Calculated properties

Calculations on the reaction Al* + WCl6(g) → [1 W in Al's place, with 3 Cl adsorbed]* + AlCl3(g) at a top Al atom (originally bonded to 3 O) on clean α-Al2O3(0001) surface (1.37 nm² cell) with rev-vdW-DF2//r²SCAN+rVV10 (remark: not checked against measurements; the new atom lies far from the old one's site) yield a reaction energy of the conversion of -3.41 eV.
With r²SCAN+rVV10, we obtain for the reaction Hf* + 2 Ga(CH3)3(g) → [2 Ga in Hf's place, with 2 CH3 adsorbed]* + Hf(CH3)4(g) at a top Hf atom (originally bonded to 5 O) on bare a-HfO2 (1.19 nm² cell) (remark: not checked against measurements; one patch of a glass that a learned potential made; the new atom lies far from the old one's site) a reaction energy of the conversion of 1.75 eV.